DFT results

compound, symmetry, system, measured, functional, result
BaSr, Pm-3m, "Na substituting for Ba, 1 in 16", -, DFT (PBE), lattice parameter a 4.885 Å; ⟨d⟩ from the doped site to its 8 NNs 4.117 Å; volume change per atom -1.086 %
TaNbMo2Al12, Pmmm, "Ni substituting for Al (site 2 of 6), 8.33% Ni", -, DFT (PBEsol), lattice parameter a 3.775 Å; b 7.541 Å; unit cell dimension c 8.396 Å; ⟨d⟩ from the doped site to its 12 NNs 2.730 Å; volume change per atom -1.960 %
InGaAl2O6, "Cm, no. 8", "substitutional lead on the indium site, on 1 of 4 sublattice sites", -, DFT (PBEsol), lattice parameter a 12.30 Å; b 3.042 Å; unit cell dimension c 5.879 Å; ⟨d⟩ from the doped site to its 4 NNs 2.131 Å; volume change per atom 0.428 %
w-boron nitride, -, -, "a = 2.55, c = 4.213 Å (w-BN, 298 K, X-ray structural analysis), density = 3.48 g/cm³ (wurtzite, 300 K)", DFT (PBEsol), lattice parameter a 2.542 Å; unit cell dimension c 4.205 Å; ρ 3.502 g/cm³; average nearest-neighbor distance ⟨dNN⟩ 1.560 Å; minimum interatomic distance 1.560 Å